Calculated properties

Crystal	Symmetry	System	Theory	Remark	Result
aqueous conversion of [Ge(HPO4)(H2PO4)(OH)3(H2O)]²⁻ (octahedral, singlet, ligand bound by 2 phosphoryl O, protonated at phosphoryl O ×3) to [Ge(HPO4)(H2PO4)(OH)3]²⁻ (trigonal bipyramidal, singlet, ligand bound by 2 phosphoryl O, protonated at phosphoryl O ×3)	-	balanced by liquid water; ligand, in any protonation state: phosphate	r²SCAN-D4/SMD//B3LYP-D4 with no outer waters	not checked against measurements	ΔG° at 25 °C -3.7 kJ mol⁻¹
Ga2O3 with an amorphous structure	-	O atom (bonded to 4 Ga; to 3 Ga without the defect; 2.78 Å from the defect) at an O vacancy (charge +2; the missing O was bonded to 3 Ga; nearest metals Ga at 1.9 Å, Ga at 2.2 Å, Ga at 2.9 Å, Ga at 3.0 Å and Ga at 3.2 Å)	LAK on r²SCAN geometries	such values missed their lab check; a learned potential made the glass; includes a lasting rearrangement of the glass	oxygen-17 quadrupolar coupling C_Q 3.53 MHz
Cl/GaAs(110) at a coverage of 3.0 atoms/nm² on the initially bare surface	-	recoil ejection of As from the surface, kick along the outward normal to the As atom, which has 2 As-Ga and 1 As-As bonds to the surface and lies 0.50 Å below the highest atom, 1.35 nm² cell at 0 K	r2SCAN meta-GGA	not checked against measurements	energy to remove a neutral As atom to infinity without relaxation 5.10 eV
CH3OH* → CH2OH* + H* over Mo(110) carrying 1.1 PhMe/nm²	-	1.75 nm² of surface per periodic cell	harmonic transition-state theory on r²SCAN+rVV10//rev-vdW-DF2	the same calculation in rev-vdW-DF2 missed its lab check on clean surfaces' barriers	decadic logarithm of the forward rate coefficient in s⁻¹ at 200 °C 6.0; decadic logarithm of the forward rate coefficient in s⁻¹ at 300 °C 7.0; decadic logarithm of the forward rate coefficient in s⁻¹ at 400 °C 7.7; log10 kb (s⁻¹ per site, unit coverages) at 300 °C 1.8
a-GaZnO (Ga:Zn = 5:1)	-	Ga atom (bonded to 4 O; 2.90 Å from the defect) at interstitial H (charge +1; as a hydroxyl; nearest metals Ga at 2.4 Å, Ga at 2.5 Å, Ga at 2.9 Å, Ga at 3.0 Å and Ga at 3.0 Å)	HSE06 on r²SCAN geometries	such values missed their lab check; a learned potential made the glass	C_Q(⁷¹Ga) -16.1 MHz
polar orthorhombic (Pca21) ZrO2 with Y on 12.5% of the cation sites, Si on 6.25% of the cation sites and compensating vacancies on 3.12% of the O sites	-	stress-free, one quasi-random Zr26Y4Si2O62 cell	DFT-LDA	not checked against measurements; the polar phase is strongly distorted	mean electronic dielectric constant 5.17
In on As's site near the interface of HfO2 on In-terminated InAs(001)	-	1.1 Å into the InAs from interface 2, the lower cation-terminated (001) face of InAs against HfO2, at a site bonded to 4 In	HSE06 hybrid DFT	one site in one model; one charge is only metastable; this method missed its lab check; includes rebonding	vertical CTL from q = -1 to q = 0 with respect to the InAs VBM 0.11 eV; reorganisation energy released in charge state 0 after vertical charge transition from -1 0.54 eV; configuration-coordinate difference ΔQ between the 0 and -1 charge states 25.0 amu^½ Å
A-type La2O3	-	Sr substituting for La complexed with Hf substituting for La, charge +1, spin 1/2, about C1 symmetry, nucleus: La with 7 O at 2.34 to 2.80 Å, 2.8 Å from the atom with the most spin	r²SCAN on HSE06 geometries	a lower, rearranged state exists	net unpaired spin inside the atomic Voronoi polyhedron -0.007 electrons
gaseous Ni(EtCp)H	-	name: (ethylcyclopentadienyl)hydridonickel	binary-encounter-Bethe (BEB) theory on G0W0 levels//ωB97X-D3(BJ)	not checked against measurements	electron-impact ionization rate constant (Maxwellian EEDF, Te = 2 eV) 6.8e-16 m³/s; electron-impact ionization rate constant (Maxwellian EEDF, Te = 3 eV) 4.8e-15 m³/s; electron-impact ionization rate constant (Maxwellian EEDF, Te = 5 eV) 2.8e-14 m³/s; electron-impact ionization rate constant (Maxwellian EEDF, Te = 10 eV) 1.4e-13 m³/s
amorphous In-Ga-Zn oxide (In:Ga:Zn = 1:3:6)	-	Zn atom (neighbours O at 1.94, 1.97, 1.98, 2.16 and 2.37 Å; nearest metal Zn at 2.91 Å; 4.36 Å from the defect) at an O vacancy holding one H (charge 0; as H on metal; the missing O was bonded to 1 In, 1 Ga and 2 Zn; nearest metals Ga at 1.9 Å, Zn at 2.0 Å, Zn at 2.3 Å, In at 2.8 Å and Ga at 3.6 Å)	r2SCAN meta-GGA	a learned potential made the glass; it may ionize in a larger cell; this form is never the stable one in HSE06	spin-up minus spin-down s-electron count in the atomic PAW sphere 0.005 electrons; atomic p spin population (PAW sphere) 0.005 electrons; on-site d spin population (PAW sphere) 0.002 electrons
elementary step CF3CO* + * → CCF3* + O* on Rh(100)	-	-	rev-vdW-DF2	this method missed its lab check	reaction barrier measured from the adsorbed reactant 1.03 eV
TaN	P-6m2	freestanding (0001) thin film (t = 0.72 nm), 5 atomic layers thick, Ta-terminated top and bottom, top side covered with 6.7 ordered H adatoms per nm²	PBEsol + non-self-consistent spin-orbit coupling on rescaled r²SCAN geometries	functionals differ widely on its moments	DOS(EF) normalised by the number of atoms in the conductor 0.314 states/(eV atom)